Computed values

AgCuAl<sub>3</sub> (I4mm), neutral Cu monovacancy (V<sub>Cu</sub>), 45-atom supercell | DFT-LDA (remark: doubtful) | density of electronic states g(E) within roughly 0.4 eV on either side of the Fermi level 0.344 states/eV per atom
HfRuPdGa (I-4m2), neutral Ga vacancy, 32-atom cell | r²SCAN | density of electronic states g(E) within roughly 0.4 eV on either side of the Fermi level 0.367 states/eV per atom
Y<sub>4</sub>PSe<sub>2</sub>S (P2/m), Sb atom occupying a P lattice site (Sb<sub>P</sub>), 1-in-4 replacement | v2-sregTM | density of electronic states g(E) within roughly 0.4 eV on either side of the Fermi level 0.394 states/eV per atom
Ti<sub>3</sub>VMoC<sub>5</sub> (Cm) | HSE | density of electronic states g(E) within roughly 0.4 eV on either side of the Fermi level 0.246 states/eV per atom | enthalpy of mixing ΔH<sub>mix</sub> from the C2/m end members Ti<sub>3</sub>V<sub>2</sub>C<sub>5</sub> and Ti<sub>3</sub>Mo<sub>2</sub>C<sub>5</sub> -1.996 meV atom⁻¹
Lu<sub>3</sub>In<sub>5</sub> (Cmmm) | GGA-PBEsol | density of electronic states g(E) within roughly 0.4 eV on either side of the Fermi level 0.519 states/eV per atom
Zr<sub>6</sub>FeBi<sub>2</sub> (P31m), Sn atom occupying a Bi lattice site (Sn<sub>Bi</sub>), 1-in-6 replacement | GGA-PBEsol | density of electronic states g(E) within roughly 0.4 eV on either side of the Fermi level 1.015 states/eV per atom
Cr<sub>8</sub>Ni (C2/m) | r²SCAN | density of electronic states g(E) within roughly 0.4 eV on either side of the Fermi level 1.068 states/eV per atom
Ag<sub>2</sub>CuSbTe<sub>4</sub> (I-42m) | AM05 | density of electronic states g(E) within roughly 0.4 eV on either side of the Fermi level 0.477 states/eV per atom
AgCu<sub>2</sub>Al<sub>5</sub> (Cm) | GGA-PBEsol | density of electronic states g(E) within roughly 0.4 eV on either side of the Fermi level 0.293 states/eV per atom
T2-phase Ta<sub>5</sub>B<sub>2</sub>Ge, Al atom occupying a B lattice site (Al<sub>B</sub>), x_Al = 25% | GGA-PBEsol | density of electronic states g(E) within roughly 0.4 eV on either side of the Fermi level 0.398 states/eV per atom
ordered FeGa<sub>0.5</sub>Al<sub>0.5</sub> (Pm-3m), Cu atom occupying a Ga lattice site (Cu<sub>Ga</sub>) (site 1 of 2), 1-in-8 replacement | r²SCAN | density of electronic states g(E) within roughly 0.4 eV on either side of the Fermi level 0.960 states/eV per atom | spin polarization near the Fermi level -67.24 % | net spin magnetisation per cell 35.92 μB | maximum atom-resolved spin moment 2.604 μB
Ta<sub>3</sub>Cr (Fm-3m) | AM05 | density of electronic states g(E) within roughly 0.4 eV on either side of the Fermi level 1.229 states/eV per atom
SRO (C222<sub>1</sub>) | HSEsol | density of electronic states g(E) within roughly 0.4 eV on either side of the Fermi level 0.383 states/eV per atom
Cs<sub>2</sub>U<sub>2</sub>HfTiTe<sub>10</sub> (P2/m) | GGA-PBEsol | density of electronic states g(E) within roughly 0.4 eV on either side of the Fermi level 0.883 states/eV per atom | spin polarization near the Fermi level 65.93 % | maximum atom-resolved spin moment 1.830 μB | enthalpy of mixing ΔH<sub>mix</sub> from the Pmma end members CsUTiTe<sub>5</sub> and CsUHfTe<sub>5</sub> 0.476 meV atom⁻¹
Mo<sub>3</sub>Ni (Pm-3n), Co atom occupying a Ni lattice site (Co<sub>Ni</sub>), 1-in-8 replacement | r²SCAN | density of electronic states g(E) within roughly 0.4 eV on either side of the Fermi level 1.091 states/eV per atom
Ta3Si5C8 (Pm) | optB88-vdW | density of electronic states g(E) within roughly 0.4 eV on either side of the Fermi level 0.334 states/eV per atom
alpha-titanium (P6<sub>3</sub>/mmc), substitutional Mg impurity (Mg<sub>Ti</sub>), 1-in-36 replacement | GGA-PBEsol | density of electronic states g(E) within roughly 0.4 eV on either side of the Fermi level 1.255 states/eV per atom
Ba<sub>2</sub>Mg<sub>4</sub>In<sub>3</sub>Ga (C222), Zn atom occupying an In lattice site (Zn<sub>In</sub>) (4-fold site), 1-in-9 replacement | r²SCAN | density of electronic states g(E) within roughly 0.4 eV on either side of the Fermi level 0.562 states/eV per atom
MgRh<sub>4</sub>Al<sub>3</sub> (P4/mmm), neutral Mg monovacancy (V<sub>Mg</sub>), 32-atom supercell | GGA-PBEsol | density of electronic states g(E) within roughly 0.4 eV on either side of the Fermi level 0.272 states/eV per atom
NbAu2 (P6/mmm), Sn substituting for Au, 1 in 18 | r²SCAN | density of electronic states g(E) within roughly 0.4 eV on either side of the Fermi level 0.560 states/eV per atom
Ti4AgCu3Al4 (Amm2) | r²SCAN | density of electronic states g(E) within roughly 0.4 eV on either side of the Fermi level 0.512 states/eV per atom | spin polarization near the Fermi level -0.68 % | maximum atom-resolved spin moment 1.214 μB
TiCuSn<sub>4</sub> (P4/mcc) | r²SCAN | density of electronic states g(E) within roughly 0.4 eV on either side of the Fermi level 0.601 states/eV per atom | G<sub>H</sub> 26.61 GPa | Hill Young's modulus E<sub>H</sub> 71.88 GPa | second-order elastic constant C<sub>11</sub> 134.3 GPa | second-order elastic constant C<sub>12</sub> 57.24 GPa | second-order elastic constant C<sub>13</sub> 51.71 GPa
Hf<sub>2</sub>WTiC<sub>4</sub> (R3m), O atom occupying a C lattice site (O<sub>C</sub>) (next to 3 Hf and 3 W), 1-in-16 replacement | r2SCAN+D3(BJ) | density of electronic states g(E) within roughly 0.4 eV on either side of the Fermi level 0.194 states/eV per atom
Sr<sub>6</sub>PtBi<sub>2</sub> (P-62m) | r2SCAN+SOC | density of electronic states g(E) within roughly 0.4 eV on either side of the Fermi level 0.550 states/eV per atom